Simulation summary

1. Nb3Ru6In2Ga (Immm): PET-OMAD-S (machine-learned potential) formation energy -0.3 eV/atom
2. LaAlSb₂S₆ (R3m): MS1 (remark: doubtful: it includes the strain energy of another functional's geometry) formation energy -0.8 eV/atom
3. Ca₄Se₃Te (I4/mmm): r2SCAN formation energy -2.2 eV/atom
4. Sc₂Se₂Te (Immm): GAM formation energy -1.0 eV/atom
5. MgHg₃S₄ (P4̄3m): LDA formation energy -0.6 eV/atom
6. TiIrGe (P6̄m2): r2SCAN formation energy -0.8 eV/atom
7. LaAgPt2Tl2 (Cccm): r2SCAN formation energy -0.3 eV/atom
8. Sr₄Pd₄SbAs₃ (Imm2): HSE06 formation energy -1.1 eV/atom
9. Cs₂Cu₂SSe (Amm2): r2SCAN+D3(BJ)-ATM formation energy -0.9 eV/atom
10. Cd₂OTe (I4̄2d): PBEsol formation energy -0.6 eV/atom
11. ZnCd₃STe₃ (P3m1): PBEsol formation energy -0.4 eV/atom
12. Cu₃Zn₂Al (Cmmm): HSE06 formation energy -0.2 eV/atom
13. CaV2O6 (C2/m): PBEsol formation energy -2.7 eV/atom [expt.: formation enthalpy = -2329.3 kJ/mol (single crystal, 298 K)]
14. BaSr₂NiS₃O (C2/c): PBEsol formation energy -1.6 eV/atom
15. PtN₂O₂ (R3̄m): MACE-MPA-0+D3(BJ) (machine-learned potential) formation energy -0.4 eV/atom
16. VMo2 (I4/mmm): HSE06 formation energy -0.1 eV/atom
17. Y₃CuGa₂Al₃ (P6̄2m): PBEsol formation energy -0.6 eV/atom
18. Cr₄PdGaS₈ (F4̄3m): PET-OMat-S (machine-learned potential) formation energy -0.7 eV/atom
19. Sr₃CdIn₂ (P4/mmm): SG4 formation energy -0.4 eV/atom
20. Ba₃Pb₂SnS₆ (C2): r2SCAN+rVV10+SOC formation energy -1.5 eV/atom
21. SrMg₂AsSb (P3m1): r2SCAN formation energy -1.0 eV/atom
22. GaAlP₂ (Pmm2): r2SCAN-L formation energy -0.6 eV/atom
23. TaNi₄Cu (F4̄3m): PBEsol formation energy -0.2 eV/atom
24. CaLaZn₂As₂ (P3̄m1): optB88-vdW formation energy -0.8 eV/atom
25. TaSi₂C₃ (P6₃mc): HSE06 formation energy 0.0 eV/atom
26. PdPt₂Te₃Se₃ (R3): r2SCAN (remark: doubtful: it includes the strain energy of another functional's geometry) formation energy -0.4 eV/atom
27. NaSrP (R3̄m): SOGGA formation energy -0.7 eV/atom
28. Hf₂NiAl (Pmm2): optB86b-vdW formation energy -0.3 eV/atom
29. Mo₂SnP (Pmn2₁): r2SCAN+SOC formation energy -0.1 eV/atom
30. LaBiAl2O6 (I4mm): RPA@r2SCAN formation energy -3.0 eV/atom
31. NaAlSnTe3Se (P1): PBEsol formation energy -0.5 eV/atom
32. Cu₃BiS₄ (I4̄2m): HSE06 formation energy -0.2 eV/atom